First-principles data

r²SCAN on HSE06 geometries predicts that In$_{\mathrm{Hf}}$-Cu$_{\mathrm{i}}$ in m-HfO$_2$ (q = -1, S = 1/2, approximately C1 symmetry) (remark: this charge is never the stable one) has a net spin on all the Cu atoms of 0.27 electrons, a net spin on all the Hf atoms of 0.36 electrons, a net spin on all the In atoms of 0.00 electrons and a net spin on all the O atoms of 0.37 electrons.